When an isolated W adatom on Cu(100) whose top layer contains Sn at a fraction of 1/4 is calculated with transition-state theory on r2SCAN+rVV10 (remark: not checked against measurements; the adatom is metastable, as it's lower once it enters or rearranges the surface; the added element's arrangement is assumed; the prefactor is assumed, and may be tenfold off; only a scale, as the barrier is under 3 kT), the surface exchange rate per path for the adatom at 25 °C is 1.2e+12 s⁻¹, the surface exchange rate per path for the adatom at 100 °C is 1.3e+12 s⁻¹, the surface exchange rate per path for the adatom at 250 °C is 1.3e+12 s⁻¹ and the surface exchange rate per path for the adatom at 400 °C is 1.4e+12 s⁻¹.
We ran transition-state theory on RPBE with r2SCAN+rVV10's prefactor on a single W adatom on W(110) with Ni in a quarter of its top layer (remark: not checked against measurements; the added element's arrangement is assumed; the prefactor is assumed, and may be tenfold off) and found that its surface exchange rate per path for the adatom at 25 °C is 2.1e-11 s⁻¹, its surface exchange rate per path for the adatom at 100 °C is 9.3e-07 s⁻¹, its surface exchange rate per path for the adatom at 250 °C is 0.18 s⁻¹ and its surface exchange rate per path for the adatom at 400 °C is 160 s⁻¹.
When an isolated Mo adatom on Ta(110) whose top layer contains Cr at a fraction of 1/4 is calculated with transition-state theory on RPBE with PBEsol's prefactor (remark: not checked against measurements; the added element's arrangement is assumed; the prefactor is assumed, and may be tenfold off), the surface exchange rate per path for the adatom at 25 °C is 0.00049 s⁻¹, the surface exchange rate per path for the adatom at 100 °C is 0.70 s⁻¹, the surface exchange rate per path for the adatom at 250 °C is 2700 s⁻¹ and the surface exchange rate per path for the adatom at 400 °C is 270000 s⁻¹.
When a lone ruthenium adatom on a pseudomorphic Pd monolayer film on Mo(110) is calculated with transition-state theory on r2SCAN+rVV10 (remark: not checked against measurements; the added element's arrangement is assumed; the prefactor is assumed, and may be tenfold off), the surface exchange rate per path for the adatom at 25 °C is 0.00016 s⁻¹, the surface exchange rate per path for the adatom at 100 °C is 0.30 s⁻¹, the surface exchange rate per path for the adatom at 250 °C is 1600 s⁻¹ and the surface exchange rate per path for the adatom at 400 °C is 180000 s⁻¹.
When a homoepitaxial Ru adatom on Ru(10-10) is calculated with transition-state theory on r2SCAN+rVV10 with PBEsol's prefactor (remark: this method missed its lab check on barriers; functionals disagree on its spin; the slab's magnetism may be an artefact; the prefactor is assumed, and may be tenfold off), the surface exchange rate per path for the adatom at 25 °C is 1.3e-18 s⁻¹, the surface exchange rate per path for the adatom at 100 °C is 2e-12 s⁻¹, the surface exchange rate per path for the adatom at 250 °C is 2.3e-05 s⁻¹ and the surface exchange rate per path for the adatom at 400 °C is 0.18 s⁻¹.
When a homoepitaxial Al adatom on Al(100) is calculated with transition-state theory on PBEsol with r2SCAN+rVV10's prefactor (remark: the same calculation in r2SCAN+rVV10 missed its lab check on barriers; the prefactor is assumed, and may be tenfold off; only a scale, as the barrier is under 3 kT), the surface exchange rate per path for the adatom at 400 °C is 4.7e+11 s⁻¹.